Calculated properties

[r²SCAN on r²SCAN+rVV10 geometries] pristine NiAl (110) facet, surface Ni atom (bonded to 6 Al and 4 Ni, and to C of the adsorbate; level with the adsorbate-free surface's top heavy atom; Ni-Al 2.47 to 2.56 Å, Ni-Ni 2.83 to 2.92 Å, Ni-adsorbate C 1.94 Å) beside reacted W(CO)6 (split into C5O5W (on Al and Ni) and CO (on Ni)), surface coverage 1.08 nm⁻² (remark: other products may be lower): ground-state q_Bader(Ni) = -1.18 e, Ni Bader charge (core-hole state, incl. hole charge) = -0.53 e
[r²SCAN on r²SCAN+rVV10 geometries] clean NiSi(010) surface (indexed in Pnma with b as the shortest axis), surface Ni atom (bonded to 4 Si, and to Cl of the adsorbate; 0.2 Å above the adsorbate-free surface's top heavy atom) beside intact adsorbed TiCl4, surface coverage 0.89 nm⁻² (remark: the thin slab distorts; the surface is metastable, as it has a lower form; may be in another magnetic state; at best metastable, as a reacted form is lower): ground-state q_Bader(Ni) = -0.34 e, Ni Bader charge (core-hole state, incl. hole charge) = 0.03 e